DFT results

Hg4Ti2Te3S (space group P-3m1) by r²SCAN -> E_f -0.6 eV atom⁻¹
CsSc₄S₆ (cesium scandium sulfide) (space group P2/m, #10) by r²SCAN -> E_f -2.1 eV atom⁻¹